compound	symmetry	case	theory	remark	bulk modulus [GPa]
Na2ThAs2	P-3m1	-	HSE	-	46
tetragonal Br₂Cl₄CsRbRh	I-4m2	-	PET-OMat-S (machine-learned potential)	-	10
cubic IrMoScTa	F-43m	-	GGA-PBEsol	-	215
orthorhombic CLu₃P	Cmcm	-	GGA-PBEsol	-	103
Mo4V5CrCo2	C2/m	-	r²SCAN	-	244
monoclinic InLu₅N₆	C2/m	-	GGA-PBEsol	-	183
rhombohedral Al₄Fe₂Mn	R-3m	-	PET-OMat-S (machine-learned potential)	not the ground state	124
tetragonal Au₃Cr₂Cu	P4/mmm	-	PET-OMat-S (machine-learned potential)	not the ground state	116
orthorhombic Al₂Ga₃Ti₃	Pmmm	-	HSEsol	-	126
cubic Ru₂Si	Fm-3m	-	GGA-PBEsol	-	239
tetragonal Al₄Co₂RhRu	I4/mmm	-	HSE	-	211
tetragonal Ag₄Au	I4/mmm	-	PET-MAD-S 1.6 (machine-learned potential)	-	91
orthorhombic MoPt₃	Pmmm	-	HSE	-	296
Ta3Au	Cmmm	at 8 GPa	HSE12s	-	236
tetragonal Fe₂Nb₄NiPtSn₄	I-4	-	HSE	-	175
tetragonal Cr₂Cu₁₂Mo	I4/m	-	PET-OMat-S (machine-learned potential)	-	133